polar orthorhombic (Pca21) ZrO<sub>2</sub> with Gd on 12.5% of the cation sites and Nb on 12.5% of the cation sites, stress-free, one quasi-random Zr24Gd4Nb4O64 cell, uniform polarization reversal with oxygen crossing the cation planes, through Pbcm
functional: r²SCAN
remark: the same calculation in r2SCAN+rVV10 missed its lab check; real films switch at far lower fields
intrinsic coercive field from the maximum slope of the switching path, forward: 13.2 MV/cm
intrinsic coercive field for backward switching, from the steepest slope of the energy path: 13.5 MV/cm

lanthanum-doped wurtzite Al<sub>0.75</sub>Sc<sub>0.25</sub>N (4.17% of cation sites), stress-free, one quasi-random Al34Sc12La2N48 cell, uniform polarization reversal through the layered hexagonal structure
functional: r2SCAN+rVV10
remark: this method missed its lab check; real films switch at far lower fields
intrinsic coercive field from the maximum slope of the switching path, forward: 20.9 MV/cm
intrinsic coercive field for backward switching, from the steepest slope of the energy path: 20.2 MV/cm

wurtzite Al0.67Sc0.33N with Y on 2.08% of the cation sites, stress-free, one quasi-random Al31Sc16YN48 cell, uniform polarization reversal through the layered hexagonal structure
functional: r2SCAN+rVV10
remark: this method missed its lab check; real films switch at far lower fields
intrinsic coercive field from the maximum slope of the switching path, forward: 12.5 MV/cm
intrinsic coercive field for backward switching, from the steepest slope of the energy path: 12.8 MV/cm

polar orthorhombic (Pca21) HfO<sub>2</sub> with Er on 6.25% of the cation sites and compensating vacancies on 1.56% of the O sites, stress-free, one quasi-random Hf30Er2O63 cell, uniform polarization reversal through the tetragonal structure
functional: GGA-PBEsol
remark: the same calculation in r2SCAN+rVV10 missed its lab check; the tetragonal structure is distorted; real films switch at far lower fields
intrinsic coercive field from the maximum slope of the switching path, forward: 15.9 MV/cm
intrinsic coercive field for backward switching, from the steepest slope of the energy path: 12.9 MV/cm

AlN in the wurtzite structure, (0001) film at +2% biaxial strain, uniform polarization reversal through the layered hexagonal structure
functional: r²SCAN
remark: the same calculation in r2SCAN+rVV10 missed its lab check; real films switch at far lower fields
intrinsic coercive field from the maximum slope of the switching path, forward: 30.9 MV/cm
intrinsic coercive field for backward switching, from the steepest slope of the energy path: 30.6 MV/cm

polar orthorhombic Hf<sub>0.5</sub>Zr<sub>0.5</sub>O<sub>2</sub> (space group 29) with a cation-site Ti fraction of 25%, stress-free, one quasi-random Hf12Zr12Ti8O64 cell, uniform polarization reversal with the polar and spacer layers swapping roles
functional: r2SCAN+rVV10
remark: this method missed its lab check; real films switch at far lower fields
intrinsic coercive field from the maximum slope of the switching path, forward: 3.8 MV/cm
intrinsic coercive field for backward switching, from the steepest slope of the energy path: 6.8 MV/cm

polar orthorhombic (Pca21) HfO<sub>2</sub> with Y on 6.25% of the cation sites and compensating vacancies on 1.56% of the O sites, stress-free, one quasi-random Hf30Y2O63 cell, uniform polarization reversal with oxygen crossing the cation planes, through Pbcm
functional: LDA
remark: the same calculation in r2SCAN+rVV10 missed its lab check; real films switch at far lower fields
intrinsic coercive field from the maximum slope of the switching path, forward: 19.5 MV/cm
intrinsic coercive field for backward switching, from the steepest slope of the energy path: 18.8 MV/cm

polar Pca2₁ HfO<sub>2</sub> with cation-site V and anion-site N fractions of 3.12% and 1.56% respectively, stress-free, one quasi-random Hf31VO63N cell, uniform polarization reversal with the polar and spacer layers swapping roles
functional: GGA-PBEsol
remark: the same calculation in r2SCAN+rVV10 missed its lab check; real films switch at far lower fields
intrinsic coercive field from the maximum slope of the switching path, forward: 14.4 MV/cm
intrinsic coercive field for backward switching, from the steepest slope of the energy path: 13.6 MV/cm

polar orthorhombic (Pca21) HfO2 with Si on 6.25% of the cation sites, (001) film at +1% biaxial strain, one quasi-random Hf30Si2O64 cell, uniform polarization reversal with the polar and spacer layers swapping roles
functional: GGA-PBEsol
remark: the same calculation in r2SCAN+rVV10 missed its lab check; the polar phase is strongly distorted; real films switch at far lower fields
intrinsic coercive field from the maximum slope of the switching path, forward: 18.6 MV/cm
intrinsic coercive field for backward switching, from the steepest slope of the energy path: 25.3 MV/cm

polar orthorhombic (Pca21) ZrO2 with Gd on 6.25% of the cation sites and compensating vacancies on 1.56% of the O sites, (001) film at +2% biaxial strain, one quasi-random Zr30Gd2O63 cell, uniform polarization reversal with oxygen crossing the cation planes, through Pbcm
functional: r2SCAN+rVV10
remark: this method missed its lab check; real films switch at far lower fields
intrinsic coercive field from the maximum slope of the switching path, forward: 15.0 MV/cm
intrinsic coercive field for backward switching, from the steepest slope of the energy path: 13.7 MV/cm

polar orthorhombic Hf<sub>0.5</sub>Zr<sub>0.5</sub>O<sub>2</sub> (space group 29) with a cation-site Ti fraction of 6.25%, (111) film at +3% biaxial strain, one quasi-random Hf15Zr15Ti2O64 cell, uniform polarization reversal through the tetragonal structure
functional: LDA
remark: the same calculation in r2SCAN+rVV10 missed its lab check; real films switch at far lower fields
intrinsic coercive field from the maximum slope of the switching path, forward: 7.0 MV/cm
intrinsic coercive field for backward switching, from the steepest slope of the energy path: 6.7 MV/cm

wurtzite GaN with Zn on 4.17% of the cation sites and O on 4.17% of the anion sites, stress-free, one quasi-random Ga46Zn2N46O2 cell, uniform polarization reversal through the layered hexagonal structure
functional: GGA-PBEsol
remark: the same calculation in r2SCAN+rVV10 missed its lab check; real films switch at far lower fields
intrinsic coercive field from the maximum slope of the switching path, forward: 38.1 MV/cm
intrinsic coercive field for backward switching, from the steepest slope of the energy path: 38.0 MV/cm

polar orthorhombic (Pca21) Hf<sub>0.5</sub>Zr<sub>0.5</sub>O<sub>2</sub> with Al on 12.5% of the cation sites and Nb on 12.5% of the cation sites, stress-free, one quasi-random Hf12Zr12Al4Nb4O64 cell, uniform polarization reversal with the polar and spacer layers swapping roles
functional: r²SCAN
remark: the same calculation in r2SCAN+rVV10 missed its lab check; real films switch at far lower fields
intrinsic coercive field from the maximum slope of the switching path, forward: 8.1 MV/cm
intrinsic coercive field for backward switching, from the steepest slope of the energy path: 5.2 MV/cm

polar orthorhombic (Pca21) ZrO<sub>2</sub> with Ca on 3.12% of the cation sites and compensating vacancies on 1.56% of the O sites, (001) film at -2% biaxial strain, one quasi-random Zr31CaO63 cell, uniform polarization reversal with oxygen crossing the cation planes, through Pbcm
functional: r²SCAN
remark: the same calculation in r2SCAN+rVV10 missed its lab check; real films switch at far lower fields
intrinsic coercive field from the maximum slope of the switching path, forward: 16.4 MV/cm
intrinsic coercive field for backward switching, from the steepest slope of the energy path: 17.6 MV/cm

polar orthorhombic (Pca21) HfO2 with Mo on 12.5% of the cation sites and compensating vacancies on 6.25% of the cation sites, stress-free, one quasi-random Hf26Mo4O64 cell, uniform polarization reversal through the tetragonal structure
functional: LDA
remark: the same calculation in r2SCAN+rVV10 missed its lab check; the tetragonal structure is distorted; real films switch at far lower fields
intrinsic coercive field from the maximum slope of the switching path, forward: 27.9 MV/cm
intrinsic coercive field for backward switching, from the steepest slope of the energy path: 22.0 MV/cm

Hf<sub>0.5</sub>Zr<sub>0.5</sub>O<sub>2</sub>, polar orthorhombic phase (Pca21), (001) film at -2% biaxial strain, one quasi-random Hf16Zr16O64 cell, uniform polarization reversal with oxygen crossing the cation planes, through Pbcm
functional: r2SCAN+rVV10
remark: this method missed its lab check; real films switch at far lower fields
intrinsic coercive field from the maximum slope of the switching path, forward: 15.8 MV/cm
intrinsic coercive field for backward switching, from the steepest slope of the energy path: 15.8 MV/cm